{"compound": "YScRhNi", "space_group": "F-43m", "method": "PBEsol+DMFT", "calculated E_g [eV]": 0.0}
{"compound": "Cs2AgRhH6", "space_group": "#164", "method": "evGW0@r2SCAN", "calculated E_g [eV]": 4.7}
{"compound": "LiTiPdTl", "space_group": "#216", "method": "PBE0", "calculated E_g [eV]": 1.4}
{"compound": "Ca2CdO3", "space_group": "#71", "method": "HSE03", "calculated E_g [eV]": 1.9}
{"compound": "K2AgRhF6", "space_group": "#225", "method": "DD-r2SCANH", "calculated E_g [eV]": 5.5}
{"compound": "In3GaAlP5", "space_group": "#160", "system": "on the lattice of In3GaAlAs5", "method": "SOGGA11-X", "calculated E_g [eV]": 2.7}
{"compound": "NaYOsH6", "space_group": "#216", "method": "hybrid DFT (HSE06)", "calculated E_g [eV]": 4.1}
{"compound": "Hf3NbN4", "space_group": "Pmmm", "method": "DFT (PBEsol)", "calculated E_g [eV]": 0.0}